CaPdZn (space group Imma) by HSE06 hybrid DFT => enthalpy of formation -0.64 eV/atom
CuGeBiTe (space group R3m) by HSE06 hybrid DFT (remark: without LO-TO splitting) => ω_max(Γ) 238 cm-1
Na2LiAsSe4 (space group I-4) by rMGGAC => mh* (harmonic average over directions) 1.080 m0
Hf2Nb2CN3 (space group Pmmm) by PET-MAD-S 1.6 (machine-learned potential) => enthalpy of formation -1.43 eV/atom
MgBiSbF8 (space group Cm) by rVV10 => average volume per atom 14.4 A^3/atom
Mg3Hf2TiIr3Ga3 (space group Imm2), +2.4% (001) biaxial strain by HISS => calculated Eg^dir 1.755 eV
TaWS3Te (space group P3m1), +2% uniaxial strain along [1-100] by rVV10 => average volume per atom 21.3 A^3/atom
Rb2BeO2 (space group I4/mmm) by r2SCAN meta-GGA => electron band mass 0.45 m0